Computed values

Within r²SCAN+rVV10, Cd3AsAt3 (Amm2) is found to have a D_calc of 6.44 g/cc.
cobalt mercury selenocyanate (HgCo(SeCN)4) (I-4) was studied in r²SCAN, where its D_calc equals 3.64 g/cc, its energy relative to competing phases equals 357 meV per atom and its cohesion energy equals 4.39 eV per atom.
Within r²SCAN, Mg2Co3Zn (P63/mmc) is found to have a D_calc of 5.83 g/cc, an energy relative to competing phases of 0 meV per atom, a cohesion energy of 3.22 eV per atom and a total density of states (TDOS) at EF of 0.53 per eV per atom.
Li2CuF6 (P42/mnm) was studied in r²SCAN, where its D_calc equals 3.47 g/cc and its cohesion energy equals 3.52 eV per atom.
Within r²SCAN+U, CsNiInF6 (F-43m) is found to have a D_calc of 4.85 g/cc.
Measurements on Bi4TeS2 (joséite, R-3m) find a density of 8.23 g/cm³. Bi4TeS2 (R3m) was studied in GGA-PBEsol, where its D_calc equals 8.33 g/cc and its total density of states (TDOS) at EF equals 0.04 per eV per atom.
Within r²SCAN, WNi3 (P63/mmc) is found to have a D_calc of 12.85 g/cc, an energy relative to competing phases of 78 meV per atom, a cohesion energy of 5.47 eV per atom and a total density of states (TDOS) at EF of 0.81 per eV per atom.
Bi2MnGaO6 (Cm) was studied in r²SCAN+U+rVV10, where its D_calc equals 8.25 g/cc.
In experiments on MnO (Fm-3m), the density is 5.44 g/cm³ (manganosite) and the cohesive energy is 4.76 eV per atom (cubic, atomization enthalpy at 298 K, thermochemical cycle). rock-salt manganese(II) oxide (Fm-3m) was studied in r²SCAN+rVV10, where its D_calc equals 5.53 g/cc, its energy relative to competing phases equals 16 meV per atom and its cohesion energy equals 5.07 eV per atom.
Within r²SCAN+D4, HfMoO4(TeO3) (P3) is found to have a D_calc of 4.67 g/cc and an energy relative to competing phases of 37 meV per atom.
In experiments on MgAl2H8 (P-3m1), the density is 1.1 g/cm³. MgAl2H8 (C2/m) was studied in vdW-DF-cx, where its D_calc equals 1.40 g/cc and its energy relative to competing phases equals 28 meV per atom.
Within r²SCAN, LaRhIn (P-62m) is found to have a D_calc of 8.49 g/cc, an energy relative to competing phases of 15 meV per atom, a cohesion energy of 4.73 eV per atom and a total density of states (TDOS) at EF of 0.78 per eV per atom.
Zr2Co (I4/mcm) was studied in GGA-PBE, where its D_calc equals 7.25 g/cc, its energy relative to competing phases equals -9 meV per atom, its cohesion energy equals 6.07 eV per atom and its total density of states (TDOS) at EF equals 1.34 per eV per atom.
AgWF8 (P63mc) was studied in r²SCAN+U+rVV10, where its D_calc equals 5.37 g/cc and its energy relative to competing phases equals 69 meV per atom.
MnFe2Co (F-43m) was studied in r²SCAN, where its D_calc equals 7.81 g/cc, its cohesion energy equals 4.32 eV per atom and its total density of states (TDOS) at EF equals 0.94 per eV per atom.
CsRbMg2Bi2 (P4mm) was studied in r²SCAN+rVV10, where its D_calc equals 5.19 g/cc, its energy relative to competing phases equals 4 meV per atom and its cohesion energy equals 2.35 eV per atom.
Within r²SCAN, CaAl2Ge2 (P-3m1) is found to have a D_calc of 3.69 g/cc, an energy relative to competing phases of -118 meV per atom, a cohesion energy of 3.89 eV per atom and a total density of states (TDOS) at EF of 0.05 per eV per atom.
Within r²SCAN, Ti5Si3C (P63/mcm) is found to have a D_calc of 4.50 g/cc, an energy relative to competing phases of -12 meV per atom, a cohesion energy of 5.87 eV per atom and a total density of states (TDOS) at EF of 0.56 per eV per atom.
MnPd2F6 (P42/mnm) was studied in r²SCAN+U, where its D_calc equals 5.13 g/cc and its energy relative to competing phases equals 11 meV per atom.
(C4H8O2)(I2) (C2/m) was studied in r²SCAN+D4, where its D_calc equals 2.80 g/cc and its energy relative to competing phases equals 195 meV per atom.
Within GGA-PBE, WNi2Os3 (P21/m) (no spin) is found to have a D_calc of 17.93 g/cc, a cohesion energy of 7.19 eV per atom and a total density of states (TDOS) at EF of 0.81 per eV per atom.
Within r²SCAN, Sr2Cu(PO4)2 (C2/m) is found to have a D_calc of 3.85 g/cc, an energy relative to competing phases of -11 meV per atom and a cohesion energy of 5.53 eV per atom.
Within r²SCAN, Cs3TmO3 (C2/m) is found to have a D_calc of 5.51 g/cc and an energy relative to competing phases of 20 meV per atom.
Cs3Li5Ge2 (P-3m1) was studied in r²SCAN, where its D_calc equals 2.66 g/cc, its energy relative to competing phases equals 135 meV per atom, its cohesion energy equals 1.91 eV per atom and its total density of states (TDOS) at EF equals 0.76 per eV per atom.
Within r²SCAN, Ti4CrMn6Fe (P-3m1) is found to have a D_calc of 6.19 g/cc, an energy relative to competing phases of 50 meV per atom, a cohesion energy of 3.94 eV per atom and a total density of states (TDOS) at EF of 0.76 per eV per atom.
CsCuF4 (P4/mmm) was studied in GGA-PBE, where its D_calc equals 4.50 g/cc, its energy relative to competing phases equals 26 meV per atom and its cohesion energy equals 3.40 eV per atom.
As measured, K3Mn2Cl7 (I4/mmm) has a density of 2.45 g/cm³ (K3Mn2Cl7 type, tetragonal, pycnometry). K3Mn2Cl7 (I4/mmm) was studied in r²SCAN+U, where its D_calc equals 2.46 g/cc and its energy relative to competing phases equals 14 meV per atom.
Within r²SCAN, WPt3 (I4/mmm) is found to have a D_calc of 21.02 g/cc, an energy relative to competing phases of 54 meV per atom, a cohesion energy of 6.50 eV per atom and a total density of states (TDOS) at EF of 0.67 per eV per atom.
rhodium oxyhydroxide (RhO2H) (Pnnm) (no spin) was studied in r²SCAN, where its D_calc equals 6.91 g/cc and its cohesion energy equals 4.38 eV per atom.
Within r²SCAN+U, CaCrO2 (P4/mmm) is found to have a D_calc of 4.25 g/cc.
Within r²SCAN, TlLaHf2S6 (C2/m) is found to have a D_calc of 4.99 g/cc and a cohesion energy of 5.40 eV per atom.
Within r²SCAN+rVV10, Zn3Se3·8H2O (P21) is found to have a D_calc of 3.20 g/cc, an energy relative to competing phases of 40 meV per atom and a cohesion energy of 3.42 eV per atom.